Calculated properties

Within PET-OMAD-S (machine-learned potential), CN2Zr3(10-10) surface (space group P-3m1) (d_slab = 5.6 Å) is found to have a surface energy γ of 3.00 J/m².